Computed values

crystal & symmetry & method & remark & alloy formation enthalpy from the P-43m parent compounds NaBaIn3P4 and NaBaGa3P4 [meV atom⁻¹] \\
\hline
tetragonal NaBaIn2GaP4 & #111 & DFT-PBE & doubtful: the cell and its end members may not have kept one structure & -11.43 \\